{"compound": "La3O3S", "space_group": "R-3", "system": "at 300 K", "method": "r2SCAN", "lattice thermal conductivity [W/(m K)]": 8.4, "isotopically pure lattice thermal conductivity [W/(m K)]": 8.4, "lattice thermal conductivity in 100 nm grains [W/(m K)]": 4.5, "lattice thermal diffusivity [mm²/s]": 4.8, "isochoric heat capacity [MJ/(m³ K)]": 1.75, "heat capacity weighted anharmonic linewidth percent of frequency": 1.9}